{"formula": "amorphous InGaZnO4 (cooled at 3 K/ps)", "case": "O atom (bonded to 3 In at 2.07 to 2.18 Å), defect-free, quenched sample 2", "xc": "HSE06 on r2SCAN geometries", "remark": "such values missed their lab check; a learned potential made the glass", "nuclear quadrupole coupling constant C_Q of ¹⁷O [MHz]": 5.56}
{"formula": "amorphous phase of In-Ga-Zn-O with 1:2:1 cation stoichiometry", "case": "O atom (bonded to 3 Ga; 2.50 Å from the defect) at an O vacancy (charge +2; the missing O was bonded to 2 Ga and 1 Zn; nearest metals Zn at 2.2 Å, Ga at 2.3 Å, Ga at 2.3 Å, Ga at 3.0 Å and Ga at 3.2 Å)", "xc": "r2SCAN", "remark": "such values missed their lab check; a learned potential made the glass", "nuclear quadrupole coupling constant C_Q of ¹⁷O [MHz]": 6.25, "EFG asymmetry parameter η": 0.30}
{"formula": "amorphous gallium zinc oxide with an atomic Ga:Zn ratio of 2:1", "case": "O atom (bonded to 3 Ga; 3.75 Å from the defect) at interstitial H (charge +1; as a hydroxyl; nearest metals Zn at 2.2 Å, Zn at 2.4 Å, Zn at 2.5 Å, Ga at 2.7 Å and Zn at 2.9 Å)", "xc": "r2SCAN", "remark": "such values missed their lab check; a learned potential made the glass", "nuclear quadrupole coupling constant C_Q of ¹⁷O [MHz]": 5.63, "EFG asymmetry parameter η": 0.37}
{"formula": "amorphous In-Ga-Zn oxide (In:Ga:Zn = 1:3:6)", "case": "O atom (bonded to 1 Ga and 2 Zn; 3.82 Å from the defect) at an O vacancy (charge 0; the missing O was bonded to 1 Ga and 2 Zn; nearest metals Ga at 1.5 Å, Zn at 1.6 Å, Zn at 2.6 Å, Ga at 2.9 Å and Zn at 3.7 Å)", "xc": "r2SCAN", "remark": "such values missed their lab check; a learned potential made the glass; includes a lasting rearrangement of the glass", "nuclear quadrupole coupling constant C_Q of ¹⁷O [MHz]": 4.60, "EFG asymmetry parameter η": 0.67}